| crystal | space group | case | theory | substitution energy [eV] |
|---|---|---|---|---|
| Cu2ZnSnSe4 | I-42m | Pd substituting for Sn, 1 in 4 | DFT (PBEsol) | 1.22 |